At the GGA-PBEsol level, Na2PtP [No. 63] shows a density of 5.67 g/cm³ and a states at Fermi level of 0.62 per eV per atom.
According to r²SCAN, BaAuIn3 [No. 107] has a volume of 27.9 Å³ per atom.
According to r²SCAN, CsKPdI6 [No. 216] has an energy of formation of -0.74 eV per atom.
At the r²SCAN level, pyrite-type MgSe2 (temperature: 300, carriers: holes, doping: 19) shows a holes' deformation potential of 1.4 eV and an electronic permittivity, as AMSET was given it of 6.5.